Computed values

| Compound | Space group | Case | Theory | Remark | Result |
|---|---|---|---|---|---|
| O at an interstitial site in amorphous Ga-Zn oxide (Ga:Zn = 2:1 at. ratio) | - | - | DD-PBE0 | a learned potential made the glass; not checked against measurements, and a related check on crystals missed | site-to-site variation (standard deviation) of the 0/-2 defect level 0.20 eV; σ[ε(0/-2) − E$_{V}$] over sites 0.31 eV |
| am-In$_{2}$O$_{3}$ | - | O atom (bonded to 4 In; 2.72 Å from the defect) at an O vacancy (charge 0; the missing O was bonded to 4 In; nearest metals In at 1.7 Å, In at 2.2 Å, In at 2.3 Å, In at 2.6 Å and In at 3.8 Å) | LAK on r2SCAN geometries | such values missed their lab check; a learned potential made the glass; it may ionize in a larger cell; includes a lasting rearrangement of the glass; the sign means little, as η is near 1 | nuclear quadrupole coupling constant C_Q of ¹⁷O 3.81 MHz |
| RhF$_{6}$* → RhF$_{5}$* + F* on Si-terminated RhSi(011) (MnP type, b < a < c) with 12.6 H nm⁻² preadsorbed | - | lateral cell area: 1.58 nm² | harmonic transition-state theory on rev-vdW-DF2 | this method missed its lab check on clean surfaces' barriers; it may split as it lands; may be too fast, as any rise to the separated fragments isn't counted | log10 of the forward rate constant in s⁻¹ at 200 °C 11.0; log10 of the forward rate constant in s⁻¹ at 300 °C 11.3; log10 of the forward rate constant in s⁻¹ at 400 °C 11.5 |
| (0001) surface of β-Si$_{3}$N$_{4}$ bearing 6.0 NH$_{2}$ and 6.0 NH per square nanometer | - | band of the wag of NH2 bonded to Hf (mixed with the torsion of NH2 bonded to Hf; 3 modes per cell) at the reacting site after the step N-HfCl(NH2)2* + NH3 → N-Hf(NH2)3* + HCl (earlier: HfCl4 binds at N-H and loses Cl as HCl, then NH3 replaces the grafted group's Cl with NH2, releasing HCl (twice)), A$_{cell}$ = 1.5 nm² | rev-vdW-DF2 | such values missed their lab check in r2SCAN+rVV10; the product may have lower forms; less sure, as it couples to atoms that were held | ω$_{harm}$ (intensity-weighted mean) 445 cm⁻¹ |
| bare monoclinic HfO$_{2}$(001) substrate | - | ordered monolayer of the carboxylic acid C13H10O2 (R-COOH → RCOO* + H*, R = biphenyl-4-yl, H* on a surface anion) | BEEF-vdW on rev-vdW-DF2 geometries | not checked against measurements; the surface may rebuild to a lower form; a small difference, which magnifies errors; at one density or more, includes a rearrangement of the surface | reaction energy ΔE$_{r}$ per molecule inserted into the monolayer (from 2.53 to 3.79 molecules/nm², negative if downhill) -1.9 eV |
| Ge(100)-(2×1) whose dimer atoms each bear one H, after 3.1 O per nm² have adsorbed | - | removal of one surface atom as GeO(g), A = 1.28 nm² per surface cell | RPBE//r2SCAN+rVV10 | not checked against measurements; a rebuilt layer, which a real surface needn't reach; an upper bound | removal energy of the most easily removed site found, with surface species providing any ligands 2.98 eV |
| wurtzite AlN | - | C$_\text{Al}$ defect, total spin moment of 0 μB in the -1 charge state and 1 μB in the -2 charge state, with a metastable structure in the -1 charge state | HISS | it has rearranged away from the named sites; one charge is never the lowest (negative U); such values missed their lab check | optical ionization energy (vertical) for electron detrapping from charge -2 2.84 eV; photon energy of vertical emission on hole capture at charge -2, if radiative 3.78 eV |
| IrF$_{6}$* dissociation to IrF$_{5}$* + F* on CH$_{3}$/Ir(211) with 6.4 CH$_{3}$ species/nm² | - | lateral cell area: 1.09 nm² | rev-vdW-DF2 | this method missed its lab check on clean surfaces' barriers | activation energy from the adsorbed reactant 0.30 eV; E$_{TS}$ − E(gas-phase reactant) -2.13 eV |
| zinc-blende GaP | - | nearest-neighbor V$_\text{P}$–H$_\text{i}$ pair, charge 0, C2v symmetry, local vibrational mode: the highest of 3 | r2SCAN | the cell may be too small; may depend on the cell's size and k-points | mode kinetic energy fraction on the defect H 0.97; tilt of the defect H atom's oscillation direction away from ⟨110⟩ 1 degrees |
| Mo | #229 | cleavage along a (100) plane decorated with C interstitials, C coverage 2.52 atoms nm⁻² or 1 per 4 primitive 1×1 cells, no net cell charge, cleavage through a 1.58 Å interlayer gap, C on the relaxed free surface after separation | r2SCAN | r2SCAN probably overstates the clean faces' magnetism | C Bader charge -1.38 e; shortest carbon-molybdenum distance 2.169 Å; height of carbon relative to the outermost substrate atom 0.55 Å |
| amorphous In-Ga-Zn oxide (In:Ga:Zn = 4:2:3) | - | In atom (bonded to 5 O; 2.95 Å from the defect) at an O vacancy holding one H (charge -1; as H on metal; the missing O was bonded to 1 In, 1 Ga and 2 Zn; nearest metals Ga at 1.7 Å, Zn at 1.9 Å, Zn at 1.9 Å, In at 2.6 Å and Ga at 3.2 Å) | HSE06 on r2SCAN geometries | such values missed their lab check, which had only other elements; a learned potential made the glass; metals trap two of the electrons, and in HSE06 such forms are almost never as stable as charge +1 | quadrupole coupling constant C_Q of ¹¹⁵In 214 MHz |
| cubic diamond (C) | - | nearest-neighbor Be$_\text{C}$–Sn$_\text{C}$ pair, S = 1/2 center, net charge -1, symmetry ~C3v | r2SCAN on HSE06 geometries | - | integrated spin density summed over all Be sites 0.21 electrons; integrated spin density summed over all C sites 0.60 electrons; integrated spin density summed over all Sn sites 0.19 electrons |
| beta-Ga$_{2}$O$_{3}$ | #12 | nearest-neighbor Ca$_\text{Ga}$–Ga$_\text{i}$ pair, charge +1, spin 1/2, on the Ga site with 6 O at a mean 2.00 Å, about C1 symmetry, nucleus: O with 3 Ga at 1.84 to 1.94 Å, 2.91 Å from the atom with the most spin | r2SCAN on HSE06 geometries | this charge is never the stable one | ¹⁷O nuclear quadrupole coupling e²Qq/h 5.88 MHz; spin-up minus spin-down electron count in the atom's Voronoi cell 0.087 electrons |
| Nb(CH$_{3}$O)$_{5}$ + HCl → Nb(CH$_{3}$O)$_{4}$Cl + CH$_{3}$OH (gas-phase protonolysis) | - | - | ωB97X-D3(BJ) | - | reaction entropy change ΔS at 298 K and a pressure of 1 bar 11.3 J/(mol K); vibrational zero-point term in Δ$_{r}$H 12.2 kJ/mol |
| CHCHCCCHCHCC* + O* -> CCHCCCHCHCC* + OH* on Rh (100) | - | - | harmonic transition-state theory on RPBE//rev-vdW-DF2 | - | log10 of the forward rate constant in s⁻¹ at 200 °C, per site at unit coverages 0.7; log10 of the forward rate constant in s⁻¹ at 300 °C, per site at unit coverages 2.8; log10 of the forward rate constant in s⁻¹ at 400 °C, per site at unit coverages 4.3; log10 of the reverse rate constant in s⁻¹ at 300 °C, per site at unit coverages 2.6 |
| an In dangling bond (backed by two As and one O) near the interface of HfO2 on In-terminated InAs(001) | - | 0.2 Å into the InAs from interface 1, the upper cation-terminated (001) face of InAs against HfO2, Fermi level at the VBM of InAs, against H2 molecules | HISS | one site in one model; not checked against measurements | formation energy starting from the H-saturated site, charge state q = +1 -0.76 eV; formation energy starting from the H-saturated site, charge state q = 0 0.44 eV; formation energy starting from the H-saturated site, charge state q = -1 1.66 eV |
| hafnium zirconium oxide (HfZrO$_{4}$) | #7 | Sr$_\text{Hf}$ defect, polar orthorhombic phase, Hf and Zr in alternate (001) planes, charge -1, spin 1/2, about C1 symmetry, nucleus: Sr with 8 O at 2.32 to 3.06 Å, part of the defect, 2.34 Å from the atom with the most spin | r2SCAN on HSE06 geometries | this charge is never the stable one | C$_{Q}$(⁸⁷Sr) -57.2 MHz; spin-up minus spin-down electron count in the atom's Voronoi cell 0.021 electrons |
| inward diffusion of F at the Si-terminated Mo3Si(110) surface | - | the most weakly bound atom of an adsorbed layer of 10.3 F atoms/nm² (7 per cell), with the others left on the surface, from its most stable site on the surface to that up to 2.15 Å deep | r2SCAN+rVV10 on rescaled rev-vdW-DF2 geometries | not checked against measurements; metastable, as a structure with another adatom moved lies lower; the saddle leads to a state with another adatom moved | overall activation barrier E$_{a}$ (not ZPE-corrected) 5.23 eV |
| InGaZnO$_{4}$ in non-crystalline form | - | one Ar atom, at one cell's bottleneck, in a ring of 3 Ga, 2 In and 5 O atoms, centred 1.79 Å from the nearest atom of the undisturbed glass, closest contact Ar to O 2.47 Å | r2SCAN on r2SCAN+rVV10 geometries | not checked against measurements; a learned potential made the glass; bonds of the glass change; a lower path may be missing | activation energy for permeation, from the gas phase to the top of the easiest path through the glass 5.00 eV; E$_{TS}$ − E$_{min}$ for diffusion (TS: highest point of the easiest path through the glass, min: lowest-energy site) 4.17 eV |
| a free-standing (101) film of 6 cation layers cut from tetragonal (P42/nmc) ZrO2 | - | indexed on a 3.6 × 3.6 × 5.2 Å cell, with 2 H2O taken up on each face, doped with 1 Si for Zr per 45 Å² cell, dopants in the outermost cation layer | one-shot HSE06 on r2SCAN+rVV10 orbitals and geometries | not checked against measurements; sensitive to the arrangement of H; the k-mesh can miss a band edge | ionization energy (IE) on the side nearer the dopant atoms 7.40 eV; E$_{vac}$ − E$_{VBM}$ at the far surface 7.31 eV; electron affinity (E$_{vac}$ − E$_{C}$), near-dopant face 1.87 eV; surface electron affinity on the side of the slab furthest from the dopant atoms 1.78 eV; theoretical band-gap energy (counting any surface states) 5.53 eV |
| alpha-quartz SiO$_{2}$ | #154 | nearest-neighbor S$_\text{O}$–Sn$_\text{Si}$ pair, lowest-energy configuration for each charge state | DD-r2SCAN | not checked against measurements | lowest eigenvalue of the elastic dipole tensor in charge state 0 (positive for lattice expansion) 3.5 eV; intermediate principal elastic dipole component, charge 0 (sign convention: positive = expansive) 8.7 eV; largest principal value of the elastic dipole tensor in charge state 0 (positive for lattice expansion) 14.5 eV |
| neutral complex [Fe(NO$_{3}$)(OH)(H$_{2}$O)$_{4}$] in water | - | octahedral, quintet, ligand bound by 1 O; ligand, in any protonation state: nitrate | B3LYP-D4/C-PCM with no outer waters | - | Fe–O(ligand) bond length 2.262 Å; Fe–O distance to the hydroxido ligand 1.938 Å; shortest Fe–OH2 bond length 2.194 Å; longest Fe–OH2 bond length 2.268 Å |
| hydroxylated anatase TiO$_{2}$(001) with 4.7×10¹⁴ cm⁻² terminal OH groups | - | reaction OH* + phenol → OPh* + H2O (surface group's replacement), lateral cell area of 1.28 nm² | HSE06-D3(BJ)//r2SCAN+rVV10 | not checked against measurements | ΔE‡ (from the adsorbed state) 0.78 eV; E$_{TS}$ − E(separated reactants) -0.26 eV; reverse activation barrier measured from the adsorbed final state 0.24 eV; effective energy barrier including the desorption step (largest climb from any state to any later state) 0.78 eV |
| clausthalite (PbSe) | - | Pt$_\text{Pb}$ defect | HSE06 | a further charge may be stable; a charge may not be stable; this method missed its lab check | minimum stable charge q$_{min}$ 0.00 e |